When Co₃CuY₄ in Pmm2, #25 is calculated with r2SCAN, the maximum ρλ over the transport axes is 50.5 ×10⁻¹⁶ Ω m².

When Al₂MgPd₃ in P4/mmm, #123 is calculated with r2SCAN, the maximum ρλ over the transport axes is 13.6 ×10⁻¹⁶ Ω m².

We ran r2SCAN on Ni₅Rh₂W in C2/m, #12 and found that its maximum ρλ over the transport axes is 21.7 ×10⁻¹⁶ Ω m².

We ran r2SCAN on BaLaCuSi3 in Fmmm and found that its maximum ρλ over the transport axes is 50.8 ×10⁻¹⁶ Ω m².